DFT results

With RPBE, we obtain for W/Ag(111) (single adatom, B step, triangular microfacet) (remark: the adatom is metastable, as it's lower once it enters or rearranges the surface) an energy at the step's foot relative to the terrace of -0.700 eV.

Calculations on Co/Zr(0001) (single adatom, B step, triangular microfacet) with r2SCAN+rVV10 (remark: functionals disagree on its spin; the slab's magnetism may be an artefact) yield an energy at the step's foot relative to the terrace of -0.699 eV.

With RPBE, we obtain for a lone Al adatom at a step of V(110) whose edge runs along a close-packed row an energy at the step's foot relative to the terrace of -0.784 eV.

Calculations on W/Mg(0001) (single adatom, B step, triangular microfacet) with r2SCAN+rVV10 (remark: the adatom is metastable, as it's lower once it enters or rearranges the surface; functionals disagree on its spin) yield an energy at the step's foot relative to the terrace of -1.115 eV.

With r2SCAN+rVV10, we obtain for an isolated Pd adatom at the A step of stepped Al(111) (square microfacet) (remark: the adatom is metastable, as it's lower once it enters or rearranges the surface) an energy at the step's foot relative to the terrace of -1.026 eV.

With RPBE, we obtain for a lone Zn adatom at a step of Cu(100) whose edge runs along a close-packed row an energy at the step's foot relative to the terrace of -0.266 eV.

Calculations on Bi/Rh(111) (single adatom, B step, triangular microfacet) with RPBE yield an energy at the step's foot relative to the terrace of -0.519 eV.

Calculations on W/Ru(0001) (single adatom, B step, triangular microfacet) with DFT (PBEsol) (remark: the adatom is metastable, as it's lower once it enters or rearranges the surface) yield an energy at the step's foot relative to the terrace of -0.841 eV.

Calculations on an isolated Sn adatom at the A step of stepped Pt(111) (square microfacet) with DFT (PBEsol) yield an energy at the step's foot relative to the terrace of -0.773 eV.

With r2SCAN+rVV10, we obtain for a lone In adatom at a step of W(110) whose edge runs along a close-packed row (remark: the slab's magnetism may be an artefact) an energy at the step's foot relative to the terrace of -0.740 eV.